Computed values

Si2N2O (Cmc21) (sinoite structure, axes c < b < a, in tension along [010], other stresses relaxed) was studied in RPBE (remark: not checked against measurements), where its ε_eng at peak tensile stress equals 27.5 %. Rh2Si (Pnma) (Co2Si-type structure, axes b < a < c, in tension along [001], other stresses relaxed) was studied in PBEsol (remark: not checked against measurements), where its ε_eng at peak tensile stress equals 20 %. Within r2SCAN, TiSi2 (P6222) (C40 structure, in tension along [0001], other stresses relaxed) (remark: not checked against measurements; in r2SCAN an instability sets in before the peak) is found to have an ε_eng at peak tensile stress of 20 %. Within PBEsol, Si₂V (No. 180) (C40 structure, uniaxial tension along [2-1-10], all other stress components relaxed) (remark: not checked against measurements) is found to have an ε_eng at peak tensile stress of 20 %.